First-principles data

Task: estimate the DFT-r2SCAN result for TlMn$_2$SbTe (space group I4mm).
Answer: density 6.45 g/cm³ and E$_{coh}$ 3.02 eV/atom

Task: estimate the DFT-r2SCAN result for Sc$_3$Zn$_6$Li$_5$S$_{13}$ (space group P3m1).
Answer: density 3.28 g/cm³, ΔE vs. competing phases 34 meV/atom and E$_{coh}$ 3.96 eV/atom